Task: estimate the r²SCAN+rVV10 with HSE06 band edges result for S on Sn's site in BaSnS3 (space group Pnma) (in the growth that favours it most) (remark: further charges may be stable).
Answer: defect formation energy at the valence band maximum (q = 0) 1.49 eV

Task: estimate the HSE06 result for a (011̄8)-oriented surface of ordered Cd₀.₅Zn₀.₅Te (space group No. 160) (Te-terminated, with CdZnTe beneath, from the bulk band edges).
Answer: E_vac − E_CBM 3.97 eV

Q: What does r²SCAN+rVV10 with HSE06 band edges give for a bismuth-site vacancy in Ba₂BiInSe₅ (space group No. 36) (remark: further charges may be stable)?
A: The (+3/+1) thermodynamic transition level above the valence band edge is 0.11 eV, the (+3/+1) thermodynamic transition level below the conduction band edge is 1.67 eV, the (+1/-2) thermodynamic transition level above the valence band edge is 0.86 eV, the (+1/-2) thermodynamic transition level below the conduction band edge is 0.92 eV, the (-2/-3) thermodynamic transition level above the valence band edge is 0.93 eV and the (-2/-3) thermodynamic transition level below the conduction band edge is 0.85 eV.

Q: What does HSE06 give for a (100)-oriented surface of Cu₂InAlSeS₃ (space group No. 1) (S-terminated, with In beneath, from the bulk band edges)?
A: The valence band maximum below the vacuum level is 6.07 eV.

Q: What does HSE06 give for an oxygen-site vacancy adjacent to an interstitial hydrogen atom in argutite (germanium dioxide) (remark: the atom fills the vacancy)?
A: The (+3/+1) thermodynamic transition level above the valence band edge is 1.72 eV and the (+3/+1) thermodynamic transition level below the conduction band edge is 2.02 eV.

Task: estimate the r²SCAN+rVV10 with HSE06 band edges result for interstitial Hg in beta-HgS (space group F-43m) (remark: further charges may be stable; From another starting structure this defect rearranged the whole cell, so a lower form exists, its energies are upper limits, and its levels may be wrong).
Answer: (+2/+1) thermodynamic transition level above the valence band edge 0.38 eV, (+2/+1) thermodynamic transition level below the conduction band edge 0.01 eV, (+1/0) thermodynamic transition level above the valence band edge 0.39 eV and (+1/0) thermodynamic transition level below the conduction band edge 0.00 eV

Q: What does r²SCAN+rVV10 give for a (201)-oriented surface of orthorhombic antimony trisulfide (S-terminated, with 2 Sb beneath)?
A: The surface energy σ is 0.30 J/m².

Task: estimate the r²SCAN with HSE06 band edges result for an interstitial ruthenium atom in cubic dysprosium oxide (remark: further charges may be stable).
Answer: zero-phonon energy for hole capture at a centre of charge +1 3.56 eV, E_rel (h⁺ capture at q = +1) 1.39 eV, mean phonon energy E_ph for capture of a hole by the +1 charge state 49 meV, lower bound to the Huang-Rhys S factor for hole capture at a centre in charge state +1 28.2, classical hole capture barrier from the configuration coordinate diagram (initial charge +1) 0.85 eV and PL peak position for radiative hole capture by the +1 charge state 2.17 eV

Task: estimate the r²SCAN+rVV10 result for a (101̄)-oriented surface of C₁₈H₁₆CdN₁₄O₂ (space group No. 2) (terminated by 2 H, with C beneath, from the bulk band edges).
Answer: E_vac − E_CBM 2.70 eV

Task: estimate the r²SCAN with HSE06 band edges result for Zn on In's site in stannite CuZn2InS4 (space group I-42m) (remark: further charges may be stable).
Answer: number of unpaired electrons (q = 0) 1 and number of unpaired electrons (q = -1) 0.00

Q: What does r²SCAN+rVV10 give for C12H8Eu2N4O14 (space group C2/c)?
A: The E_exf is 42.0 meV/Å^2, the energy of exfoliation is 46 meV atom⁻¹, the E_exf (unrelaxed layer) is 52.8 meV/Å^2 and the monolayer ionization potential is 6.47 eV.

Task: estimate the HSE06 result for a random alloy of AgGaS0.75Se1.25 (space group I-42d).
Answer: computed band gap in the presence of spin-orbit coupling 1.64 eV and computed bandgap bowing coefficient b 0.20 eV

Task: estimate the PBE0 result for substitutional nitrogen on the oxygen site adjacent to an interstitial lithium atom in monoclinic hafnium oxide (space group No. 14).
Answer: metastable (+2/+1) thermodynamic transition level above the valence band edge 1.83 eV, metastable (+1/0) thermodynamic transition level above the valence band edge 1.81 eV and metastable (0/-1) thermodynamic transition level above the valence band edge 6.06 eV

Task: estimate the HSE06 result for substitutional hafnium on the zirconium site adjacent to an interstitial hydrogen atom in monoclinic zirconia.
Answer: binding energy (positive if bound) for Hf_Zr⁰ + Hᵢ⁺¹ → (Hf_Zr-Hᵢ)⁺¹ 0.01 eV and binding energy (positive if bound) for Hf_Zr⁰ + Hᵢ⁻¹ → (Hf_Zr-Hᵢ)⁻¹ 0.01 eV

Task: estimate the r²SCAN result for a neutral tin-site vacancy in NiAs-type CuSn (space group No. 194) (Sn-rich).
Answer: ΔE_f 1.55 eV

Q: What does r²SCAN with HSE06 band edges give for substitutional cobalt on the magnesium site in Mg₂ZnP₂ (space group No. 156) (site 1a at 0 0 0) (remark: further charges may be stable)?
A: The zero-phonon energy for hole capture at a centre of charge -1 is 1.12 eV, the E_rel (h⁺ capture at q = -1) is 0.41 eV, the mean phonon energy E_ph for capture of a hole by the -1 charge state is 27 meV, the lower bound to the Huang-Rhys S factor for hole capture at a centre in charge state -1 is 15.2, the classical hole capture barrier from the configuration coordinate diagram (initial charge -1) is 0.31 eV and the PL peak position for radiative hole capture by the -1 charge state is 0.71 eV.